Calculated properties

With HSE06-D3//r2SCAN+rVV10, we obtain for Br₂ at the mono-H-terminated Si(111) surface, one H per topmost Si (coverage 0.87 per nm², reacted: split into 2 × Br (on Si), 1 Br-Br bond opened) (remark: not checked against measurements; other products may be lower) a reactive chemisorption energy, gas-phase reference (negative = exothermic) of -2.05 eV.
With optB88-vdW//r2SCAN+rVV10, we obtain for the reaction Si2Cl6 → Si(SiCl3)Cl2* + Cl* at a full inhibitor layer of aniline (bound by aniline → C6H6N* + ½ H2; 2.0 per nm²) on W(110) (clean surface) (A = 1.48 nm² per cell) (remark: not checked against measurements; other bonds change too) a ΔE, separated reactants → adsorbed products of -2.17 eV.
Calculations on MoO2Br2 adsorbed on a full inhibitor layer of acetic acid (bound by AcOH + OH* → C2H3O2* + H2O; 3.4 per nm²), less one molecule per cell, on a-SiO₂ with a surface OH coverage of 4.1 per nm² (1.45 nm² supercell, gas pressure 10 Pa) with transition-state theory on rev-vdW-DF2//r2SCAN+rVV10 (remark: not checked against measurements; one patch of a glass that a learned potential made; the slab has a lower form; with estimated vibrations) yield a log10 θeq of the intact molecule at 400 °C, neglecting reactions of -9.0.
Calculations on Ti(OiPr)4 adsorbed on bare Co(0001) (coverage 0.68 per nm², intact) with r2SCAN+rVV10 (remark: this method missed its lab check) yield an electronic adsorption energy ΔE_ads, exothermic negative of -2.39 eV.
Calculations on an As-for-Zr substitution in monoclinic ZrO₂ (#14) (charge -2, spin 1/2, about C1 symmetry, nucleus: As with 2 O at 1.84 to 1.85 Å, part of the defect and with the most spin) with PBEsol on HSE06 geometries (remark: this charge is never the stable one; the isotropic part lacks core polarization; in a test radical the isotropic part was over 25% off the all-electron value) yield an isotropic hyperfine coupling to arsenic-75 of -95.1 MHz and a ⁷⁵As anisotropic hyperfine constant b (A∥ = a + 2b) of 237 MHz.
Calculations on gaseous W(NtBu)2(OH)2 with PBE0-D3(BJ) yield a central-atom-to-ligand W-N distance of 1.744 Å, a central-atom-to-ligand W-O distance of 1.907 Å, a q_IAO of the central W of 1.65 e and a Q_Bader of the central W of 2.69 e.
Calculations on the gas-phase dissociative ionization e⁻ + W(CO)5(OH2) → W(CO)4(OH2)⁺ + CO + 2 e⁻ with r2SCAN-D4//ωB97X-D3(BJ) (remark: not checked against measurements) yield a 0 K thermochemical threshold energy of 9.46 eV.
With r2SCAN with semicore states, we obtain for an O atom (bonded to 1 In and 2 Ga at 1.86 to 2.15 Å) in amorphous In-Ga-Zn oxide (In:Ga:Zn = 3:1:1) (defect-free, quenched sample 1) (remark: such values missed their lab check; a learned potential made the glass) a ¹⁷O quadrupole coupling constant (C_Q) of 6.04 MHz.
Calculations on a Ru monovacancy in orthorhombic Ru₂Si (#62) with r2SCAN + transition-state theory with r2SCAN vibrations (remark: this method missed its lab check on diffusion in compounds) yield a log10 of the defect diffusion coefficient along the b axis in cm²/s at 300 °C of -14.8.
With RPBE on rescaled PBEsol geometries, we obtain for the open step along [11-2] on the (111) surface of NiSi2 (fluorite structure, unreconstructed, terrace ending in a whole Si-Ni-Si layer, one layer high, from the vicinal (021) surface with terraces 3.8 Å wide, third lowest-energy edge termination in PBEsol at midway chemical potentials, whose least coordinated atom is Si with 4 neighbours, stoichiometric) (remark: such dipoles came out smaller than the few measured ones) an electric dipole moment of one repeat length of step (positive for work function change ΔΦ < 0) of -0.208 D.
Calculations on interstitial Ru in amorphous LaAlO₃ (charge state +1, EF at midgap, averaged over the lowest-energy site of each cell) with r²SCAN (remark: not checked against measurements; a learned potential made the glass) yield a solution energy referenced to bulk Ru of 2.80 eV and a solution energy referenced to the isolated Ru atom of -3.48 eV.
With r²SCAN, we obtain for interstitial Ti in amorphous Ti₄₂Si₈N₅₀ (seeded in the largest open-volume sites and relaxed, site-averaged) (remark: a learned potential made the glass) an atoms-in-molecules (AIM) charge on Ti in its relaxed site of 1.63 e, a VB(Ti), relaxed site of 9.5 Å^3, a magnetic moment of Ti at rest (not at a saddle point) of 0.0 μ_B and a minimum interatomic distance to Ti at its resting site of 2.00 Å.
Calculations on gaseous Ga(iPrCp) with PBE0-D3(BJ) yield a dipole moment of the molecule, μ of 0.38 D, an E_HOMO of -6.61 eV, a calculated ε_LUMO − ε_HOMO of 6.32 eV, a zero-point vibrational correction of 440.4 kJ mol⁻¹, a S° at T = 298 K of 407 J/(mol K) and a harmonic wavenumber of the most intense infrared absorption of 805 cm-1.
Calculations on interstitial H (charge 0; as H on metal; nearest metals Zn at 1.7 Å, Zn at 1.8 Å, Zn at 2.8 Å, Zn at 2.9 Å and In at 2.9 Å) in amorphous In-Zn oxide (In:Zn = 1:3) with LAK on r2SCAN geometries (remark: not checked against measurements; a learned potential made the glass; the structure isn't a minimum in HSE06; this form is never the stable one in HSE06) yield a standard deviation of the full EPR spectrum due to In, Ga and H hyperfine splittings of 14.5 mT, an overall ESR hyperfine broadening from In, Ga and H nuclei (standard deviation σ, single dominant nucleus excluded) of 5.4 mT and a spin participation ratio (as a fraction of a cell of about 150 atoms) of 0.052.
Calculations on Cu_Mo defect 1.2 Å beneath the Si-terminated hexagonal MoSi₂(101̄1) surface with rev-vdW-DF2 yield a h_Cu above the clean-surface top atomic plane of -1.31 Å, an off-site displacement of Cu of 0.20 Å, a distance between Cu and the closest Si atom of 2.47 Å, a Cu Bader charge of -0.10 e and a maximum relaxation distance of any host atom of 0.72 Å.
With CCSD(T)//PBE0-D3(BJ), we obtain for the gas-phase reaction MoCl5(NH2Me) → MoCl5 + MeNH2 a BDE_298 of 123.9 kJ mol⁻¹.
With r2SCAN+rVV10, we obtain for a neutral P atom on Si's site in H/Si(001)-(2×1) with ε∥ = −1.5% (A = 2.29 nm² per surface cell) an average phosphorus–host bond length in the first atomic layer of the surface of 2.32 Å, a mean P–host bond distance with P in the 2nd atomic layer of 2.31 Å, a mean length of the P atom's bonds to the host (in the third atomic layer (between the dimer rows)) of 2.34 Å, a mean length of the P atom's bonds to the host (in the third atomic layer (under a dimer row)) of 2.30 Å, a mean length of the P atom's bonds to the host (in the fourth atomic layer (between the dimer rows)) of 2.35 Å and a mean length of the P atom's bonds to the host (in the fourth atomic layer (under a dimer row)) of 2.30 Å.
With DD-PBE0, we obtain for N_O in low-density a-InGaZnO₄ (5.53 g/cm³) (O site with Zn–O bonds of 2.07 and 2.17 Å and In–O bonds of 2.09 and 2.15 Å before substitution) (remark: a learned potential made the glass; not checked against measurements, and a related check on crystals missed; one site in one model) a (+1/−1) charge transition level below the CBM of 1.36 eV and a (+1/−1) charge transition level above the VBM of 2.18 eV.
With DFT-LDA, we obtain for Zn/Hf co-substituted wurtzite Al₀.₆₇Sc₀.₃₃N with cation-site fractions of 8.33% Zn and 8.33% Hf (zero pressure, one Al₂₄Sc₁₆Hf₄Zn₄N₄₈ SQS, single-domain state) (remark: not checked against measurements) an elastic modulus C11 of 289 GPa, an elastic modulus C12 of 170 GPa, an elastic modulus C13 of 147 GPa, an elastic modulus C33 of 116 GPa and an elastic modulus C44 of 105 GPa.
With ωB97M-V/C-PCM//B3LYP-D4, we obtain for the reaction of HF with Ga(OH)₂(H₂O)–NH₂ (model compound for GaN) that cleaves the Ga–N linkage in aqueous solution (3 additional explicit water molecules, 1 M etchant, pathway in which the metal first binds the incoming group) (remark: this method missed its lab check; includes the metal's uptake of water; the metal may hold too few waters) a Gibbs energy change ΔG for forming the prereaction complex from the separated reactants at 25 °C of 19.2 kJ mol⁻¹, a Gibbs free energy of the first transition state (Ga-F bond formation and 3 H transfers) relative to the separated reactants at 25 °C of 18.2 kJ mol⁻¹, a Gibbs free energy of the intermediate (bond intact, new non-water ligand on the metal) relative to the separated reactants at 25 °C of -18.9 kJ mol⁻¹, a ΔG_TS2 relative to the free reactants (Ga-N breaking, T = 25 °C) of 21.2 kJ mol⁻¹ and a ΔGPC relative to isolated reactants (T = 25 °C) of -25.6 kJ mol⁻¹.
Calculations on the gas-phase reaction GeH3(CF3) → GeH3 + CF3 with PBE0-D3(BJ) yield a d_reactant(Ge-C), leaving ligand of 2.000 Å, an overall Wiberg-Mayer bond order between the leaving ligand and the rest of the complex of 0.85, a relaxed force constant (1/compliance constant) of the scissile bond of 236 N/m, a total Bader charge of the departing ligand in the reactant complex of -0.47 e and an electronic dissociation energy with fragments kept at their geometries in the reactant of 331 kJ mol⁻¹.
Calculations on the reaction CO* → C* + O* on Al/Co-terminated CoAl(110) with rev-vdW-DF2 (remark: this method missed its lab check) yield an energy barrier for the surface reaction from the adsorbed initial state of 1.95 eV and an ETS relative to the gas-phase reactant of -0.35 eV.
With optB88-vdW//rev-vdW-DF2, we obtain for dissociation of adsorbed SiCl₂CH₃ into SiClCH₃* and Cl* on Si-terminated t-WSi₂(112) (tetragonal) (remark: the same calculation in rev-vdW-DF2 missed its lab check; no saddle, as the path falls straight to the products) a barrier along the proposed path, relative to the adsorbed reactant of 0.34 eV.
Calculations on nitrogen substituting for oxygen in amorphous indium gallium zinc oxide (In:Ga:Zn = 2:2:1) (O site, original bond lengths 1.83 Å (Ga), 1.99 Å (Zn), 2.18 Å (In)) with r²SCAN (remark: a learned potential made the glass; not checked against measurements, and a related check on crystals missed; one site in one model) yield a (+1/−1) charge transition level above the VBM of 0.66 eV.
Calculations on a Cr-for-Al substitution in α-Al₂O₃ (total magnetic moment 1 μB for q = +2 and 2 μB for q = +1) with HSE (remark: such values missed their lab check) yield a photoluminescence linewidth at 0 K for recombination of a conduction-band electron with the defect in charge state +2 of 0.75 eV.
Calculations on a surface N atom (bonded to 2 H and 2 Si; donating 2 H bonds to N; 1.4 Å below the adsorbate-free surface's top heavy atom) beside the adsorbed product of the step N-H* + WF6 → N-WF5* + HF on β-Si₃N₄ (0001) with surface densities of 6.0 nm⁻² for NH₂ and 6.0 nm⁻² for NH (surface coverage 0.67 nm⁻²) with r2SCAN on r2SCAN+rVV10 geometries (remark: the product may have lower forms) yield a ground-state partial charge on N from Bader analysis of -1.83 e and a Bader charge on N in the core-hole state, including the charge of the hole of -1.54 e.
Calculations on substitutional OH on the Se site in freestanding single-layer 1T-HfSe₂ with rev-vdW-DF2 (remark: such values missed their lab check) yield a (+1/−1) charge transition level above the VBM of 0.53 eV, a (+1/−1) charge transition level below the CBM of 0.04 eV and a defect level ε(+1/-1) with respect to the vacuum level of -5.16 eV.
With LAK on r2SCAN geometries, we obtain for a Ga atom (bonded to 4 O at 1.81 to 1.88 Å) in amorphous 1:1:2 indium-gallium-zinc oxide (undefected host, quenched structure no. 2) (remark: such values missed their lab check; a learned potential made the glass) a nuclear quadrupole coupling constant C_Q of ⁷¹Ga of -17.7 MHz.
Calculations on an N atom (in C6H6N; bonded to H and C, and to In of the surface) of the adsorbed product of the step OH* + aniline → NHPh* + H2O on hydroxylated bixbyite In2O3(111), with 3.4 bridging OH per nm² (coverage 0.56 per nm²) with r2SCAN ΔSCF on r2SCAN+rVV10 geometries (remark: the product may have lower forms) yield a N 1s binding energy (referenced to the vacuum level of the adsorbate-free surface, calibrated to one measured line) of 401.86 eV.
With transition-state theory on optB88-vdW//r2SCAN+rVV10, we obtain for tricarbonyl(cycloheptatriene)molybdenum adsorbed on a full inhibitor layer of bis(dimethylamino)dimethylsilane (bound by SiMe2(NMe2)2 → SiC6H17N2* + ½ H2; 2.0 per nm²) on Mo(110) (clean surface) (1.54 nm² supercell, gas pressure 10 Pa) (remark: not checked against measurements; it binds more strongly between the inhibitors; with estimated vibrations) a log10 θeq of the intact molecule at 250 °C, neglecting reactions of -6.8.
With GGA-PBEsol, we obtain for a F interstitial defect in cubic Sc₂O₃ (in the lowest-energy configuration along its migration path) (remark: not checked against measurements) a minimum principal component of the elastic dipole tensor, charge state -1, Fermi level at the valence band maximum (positive for expansion) of 4.9 eV, an intermediate principal value of the elastic dipole tensor (positive = expansive) for charge state -1, Fermi level at the VBM of 8.5 eV and a highest elastic dipole principal value for the defect with charge -1, Fermi level at the top of the valence band (expansion positive) of 8.5 eV.
Calculations on B20 RhSi (r2SCAN-optimized geometry) with HSE06 + Boltzmann transport with a constant mean free path (remark: the same calculation in r2SCAN missed its lab check; the mean Hall coefficient's sign depends on the scattering that is assumed) yield an ordinary Hall coefficient R0 in the weak-field limit at 295 K (negative for electron-like carriers) of -8.13 ×10⁻¹⁰ m³/C.